Task: estimate the LAK on r2SCAN geometries result for an In atom (bonded to 4 O at 2.06 to 2.13 Å) in amorphous indium gallium oxide with an atomic In:Ga ratio of 3:1 (no defects, quench #1) (remark: such values missed their lab check, which had only other elements; a learned potential made the glass).
Answer: ¹¹⁵In NMR quadrupolar coupling parameter C_Q -181 MHz

Task: estimate the PBEsol ΔSCF on r2SCAN+rVV10 geometries result for an N atom (in C6H16N, which has no bond to the surface; bonded to H and 3 C; donating an H bond to O) of reacted NEt3 (turned into C6H16N (with H from the slab, with no bond to the surface)) on am-SiO2 with a surface OH concentration of 4.1 per nm² (surface coverage 0.69 nm⁻²) (remark: not checked against measurements; one small patch, and a learned potential made the glass; the surface is metastable, as it has a lower form; other products may be lower).
Answer: core-level N 1s binding-energy shift (relative to N bonded to 3 C in gaseous NEt3) 2.63 eV

Q: What does optB88-vdW//rev-vdW-DF2 give for hydrogenation of the surface acac ligand to Hacac* by H2O*, leaving OH*, on Ir(211) (Hacac: acetylacetone (enol), acac: acetylacetonate) (remark: the same calculation in rev-vdW-DF2 missed its lab check)?
A: The reaction barrier referenced to the separately adsorbed reactants is 0.22 eV.

Task: estimate the DD-RSH-CAM result for Re on Si's site in diamond cubic Si in Fd-3m.
Answer: minimum stable charge state -1 e

Q: What does scalar-relativistic PBE0 give for the platinum–gold neutral-atom pair in isolation (different orbitals for different spins, lowest state found) (remark: unlike r2SCAN's)?
A: The net number of unpaired electrons at 1.3 Å is 3.

Q: What does ωB97M-V//ωB97X-D3(BJ) give for the gas-phase dissociative ionization e⁻ + TeCl(NMe2) → TeCl + NMe2⁺ + 2 e⁻ (remark: not checked against measurements; a ground state's spin is unsure; the ion is taken intact, though it has a lower isomer)?
A: The thermochemical reaction threshold ΔE(0 K) is 10.74 eV.

Task: estimate the r²SCAN result for a Zn atom (bonded to 4 O; 3.18 Å from the defect) at interstitial H (charge -1; as a hydroxyl; nearest metals Ga at 2.5 Å, Zn at 2.5 Å, Ga at 2.9 Å, Zn at 2.9 Å and Zn at 3.2 Å) in amorphous InGaZnO4 of low density (4.75 g/cm³) (remark: not checked against measurements; a learned potential made the glass; metals trap two of the electrons, and in HSE06 such forms are almost never as stable as charge +1; includes a lasting rearrangement of the glass; without the cell's charged background, about 0.2 eV higher per unit of positive charge; with the core hole its sign may differ).
Answer: Zn 1s binding energy shift without final-state effects, relative to the Zn average in the defect-free film 0.18 eV and initial-state contribution to the Zn 1s binding energy shift, referenced to the same atom with no defect present -0.09 eV

Q: What does r2SCAN + Boltzmann transport with electron-phonon scattering give for BaAu2 in P6/mmm, #191 (remark: this method missed its lab check on Hall coefficients for a constant mean free path)?
A: The ordinary R_H (B ∥ a, B → 0, 295 K) is -8.11 ×10⁻¹⁰ m³/C, the normal Hall coefficient at 295 K in a weak magnetic field parallel to c (negative for n-type conduction) is -7.38 ×10⁻¹⁰ m³/C, the direction-averaged ordinary low-field Hall coefficient R_H at 295 K (negative for electrons) is -7.87 ×10⁻¹⁰ m³/C and the lattice-scattering-limited Hall mobility at 295 K based on averages over directions is 43 cm²/Vs.

Q: What does LAK on r2SCAN geometries give for an O atom (bonded to 1 In and 2 Zn; to 1 In and 3 Zn without the defect; 2.40 Å from the defect) at an O vacancy (charge 0; the missing O was bonded to 1 In, 1 Ga and 1 Zn; nearest metals Ga at 1.4 Å, Zn at 1.5 Å, In at 2.8 Å, Ga at 3.3 Å and Zn at 3.5 Å) in non-crystalline In–Ga–Zn oxide with [In]:[Ga]:[Zn] = 1:1:4 (remark: such values missed their lab check; a learned potential made the glass)?
A: The oxygen-17 quadrupolar coupling C_Q is 4.37 MHz.

Q: What does PBE0-D3(BJ)//ωB97X-D3(BJ) give for the gas-phase abstraction Mo(N(CH3)2)4 + H → Mo(CH3NCH2)(N(CH3)2)3 + H2 (remark: the same calculation in ωB97M-V missed its lab check on transition metals' reaction enthalpies)?
A: The ΔH_rxn at 298 K is -133.9 kJ mol⁻¹.

Q: What does r²SCAN give for interstitial hydrogen in amorphous indium silicon oxide (In:Si = 5:1) (H sitting 1.77 Å from the In it is bonded to, first O neighbour of H at 2.62 Å, defect in the -1 charge state) (remark: a learned potential made the glass; this method's wavenumbers just missed their lab check)?
A: The harmonic ν_max of H is 1613 1/cm and the H Bader charge is -0.42 e.

Task: estimate the r²SCAN result for a Ga atom (bonded to 4 O; to 5 O without the defect; 3.93 Å from the defect) at an O vacancy (charge 0; the missing O was bonded to 3 Ga; nearest metals Ga at 1.6 Å, Ga at 1.6 Å, Ga at 1.9 Å, Ga at 3.4 Å and Ga at 3.5 Å) in amorphous Ga2O3 (a-Ga2O3) (remark: not checked against measurements; a learned potential made the glass; with the core hole its sign may differ).
Answer: Ga 1s binding energy shift without final-state effects, relative to the Ga average in the defect-free film 0.30 eV and initial-state contribution to the Ga 1s binding energy shift, referenced to the same atom with no defect present 0.14 eV